Calculated properties

| Formula | Symmetry | Theory | Mean Au-site bond distance (CN = 5) [Å] |
|---|---|---|---|
| BaAu2SnS2Se2 | C2, monoclinic | PBEsol | 2.773 |